When AlSb (F-43m) is measured, the band gap is 1.58 eV (indirect). At the OFR2 level, hexagonal AlSb (aluminum antimonide) [P63/mmc] shows a computed band gap of 0.00 eV.

According to r2SCAN+rVV10, the (001) monoclinic NiTi surface [P21/m] (thickness t = 18.6 Å) has a work function of 4.10 eV.